Computed values

compound  symmetry  case  theory  result
RuCo₂Ni intermetallic  P4/mmm  neutral interstitial oxygen (Oᵢ), 32 atoms/cell  PBEsol+DMFT  long-time d-shell moment in the paramagnet (maximum over sites) 0.898 Bohr magnetons; largest instantaneous d-shell magnetic moment 1.683 Bohr magnetons
La₂Cu₃ZnAl₄ intermetallic  P-4m2  neutral copper on the aluminum site (CuAl) (site 1 of 3), 30 atoms/cell  r2SCAN  average DOS within approximately ±0.4 eV of the Fermi level 0.559 states/eV per atom